With DFT (LDA), we obtain for intermetallic LiPdGa2 (space group P4/mmm, no. 123) (ordered P4/mmm structure with 67% unlike-atom pairs) a DOS within ~0.4 eV of EF of 0.336 states/eV per atom.
Calculations on a free-standing 2D crystal of bismuth telluride with DFT-r2SCAN yield an ionization energy of 5.63 eV.
Calculations on Ca2PbSnO6 (calcium lead tin oxide) (space group I4/m, no. 87) with DFT-PBEsol yield a CBM effective mass of 0.24 m0.
Calculations on CuHgSTe (space group P-4m2, no. 115) with MACE-MPA-0 (machine-learned potential) yield a polycrystalline shear modulus in the Voigt-Reuss-Hill approximation of 8.03 GPa, an isotropic Young's modulus in the Voigt–Reuss–Hill (VRH) scheme of 22.79 GPa, a C11 of 65.00 GPa, a C12 of 30.26 GPa, a C13 of 43.03 GPa and a C33 of 58.95 GPa.
Calculations on CrIn2O4 (chromium indium oxide) (space group Fd-3m, no. 227) with DFT-r2SCAN (remark: not the ground state; doubtful: it includes the strain energy of another functional's geometry) yield a formation energy of -1.68 eV atom⁻¹.
With DFT-PBEsol, we obtain for Pb3Si7 (lead silicide) (space group I-4m2, no. 119) a formation energy of 0.21 eV atom⁻¹.
Calculations on CaCu2O4 (space group I41/a) (-1.5% biaxial strain in the (001) plane) with GLLB-SC yield a theoretical band-gap energy of 1.50 eV.
With MACE-MPA-0 (machine-learned potential), we obtain for 2H-CuAlO2 (space group P63/mmc) a polycrystalline shear modulus in the Voigt-Reuss-Hill approximation of 73.93 GPa, an isotropic Young's modulus in the Voigt–Reuss–Hill (VRH) scheme of 193.4 GPa, a C11 of 277.9 GPa, a C12 of 86.51 GPa, a C13 of 85.54 GPa and a C33 of 484.6 GPa.